Formula  Space group  Theory  Result
monoclinic CoTeCl  C2/m  r2SCAN+rVV10  dNN(Co–Cl) 2.35 Å; dNN(Co–Te) 2.49 Å
monoclinic Ag2HgGeSeS3  Cm  DFT (r2SCAN)  dNN(Ge–S) 2.23 Å; dNN(Ge–Se) 2.38 Å; dNN(Ag–S) 2.51 Å; dNN(Hg–S) 2.62 Å
orthorhombic Gd2ZrO5  Cmcm  DFT (r2SCAN)  dNN(Zr–O) 2.03 Å; dNN(Gd–O) 2.23 Å
monoclinic Y2BiGaS6  P21/m  r2SCAN+rVV10  dNN(Ga–S) 2.22 Å; dNN(Bi–S) 2.65 Å; dNN(Y–S) 2.65 Å
Rb5Ge2O6  C2/c  DFT (r2SCAN)  dNN(Ge–O) 1.73 Å; dNN(Rb–O) 2.79 Å
trigonal CrTeCl  P3m1  r2SCAN+rVV10  dNN(Cr–Cl) 2.53 Å; dNN(Cr–Te) 2.66 Å
orthorhombic VO2  Pbca  r2SCAN+U  dNN(V–O) 1.74 Å
CaHg3Br8  R-3m  r2SCAN+rVV10  dNN(Hg–Br) 2.83 Å; dNN(Ca–Br) 2.88 Å
monoclinic ordered MnBr1.5Cl0.5  C2/m  r2SCAN+U+rVV10  dNN(Mn–Cl) 2.56 Å; dNN(Mn–Br) 2.66 Å
UNi2B2C  I4/mmm  DFT (r2SCAN)  dNN(B–C) 1.51 Å; dNN(Ni–B) 2.07 Å; dNN(U–C) 2.49 Å
Ga2Te5  I4/m  r2SCAN+rVV10  dNN(Ga–Te) 2.64 Å; NN Te–Te separation 3.03 Å
orthorhombic Y3ZrN4  Cmmm  DFT (r2SCAN)  dNN(Zr–N) 2.31 Å; dNN(Y–N) 2.40 Å
rhombohedral Al2P2Se6  R3  r2SCAN+rVV10  dNN(P–Se) 2.26 Å; NN P–P separation 2.30 Å; dNN(Al–Se) 2.48 Å
trigonal GaSiSe3  P-31m  r2SCAN+rVV10  NN Si–Si separation 2.26 Å; dNN(Si–Se) 2.28 Å; dNN(Ga–Se) 2.64 Å
Sc3RhC4  Immm  DFT (r2SCAN)  NN C–C separation 1.44 Å; dNN(Rh–C) 2.18 Å; dNN(Sc–C) 2.34 Å
cubic ZnBe3Te4  P-43m  DFT (r2SCAN)  dNN(Be–Te) 2.47 Å; dNN(Zn–Te) 2.60 Å